First-principles data

Compound, Symmetry, System, Theory, Remark, Isotropic ¹³C hyperfine coupling a [MHz], Axial ¹³C hyperfine coupling b (A∥ = a + 2b) [MHz]
C, Fd-3m, "Be on C's site next to a vacancy of C, charge -3, spin 1/2, about Cs symmetry, nucleus: C with 4 C at 1.54 to 1.56 Å, 2.48 Å from the atom with the most spin, mean of 2 alike", r2SCAN on HSE06 geometries, in a test radical the isotropic part was over 25% off the all-electron value, 19.2, 2.39
4H-SiC, "P6_3mc, hexagonal", "Pd-for-Si substitution, 4H polytype, charge -2, spin 1, on the hexagonal site of Si, about C3v symmetry, nucleus: C with 4 Si at 1.87 to 1.90 Å, 4.77 Å from the atom with the most spin, mean of 6 alike", r2SCAN on HSE06 geometries, the ground state is unsure; in a test radical the isotropic part was over 25% off the all-electron value, 10.0, 1.58